Simulation summary

HSE06 on r²SCAN geometries predicts that an O atom (bonded to 1 In, 1 Ga and 1 Zn; 3.97 Å from the defect) at interstitial H (charge -1; as a hydroxyl; nearest metals Ga at 2.3 Å, Zn at 2.5 Å, Ga at 2.7 Å, Ga at 2.8 Å and Zn at 3.0 Å) in low-density a-InGaZnO$_{4}$ (ρ = 4.75 g/cm³) (remark: such values missed their lab check; a learned potential made the glass; it may ionize in a larger cell; metals trap two of the electrons, and in HSE06 such forms are almost never as stable as charge +1; includes a lasting rearrangement of the glass) has a quadrupole coupling C_Q of ¹⁷O of 5.18 MHz.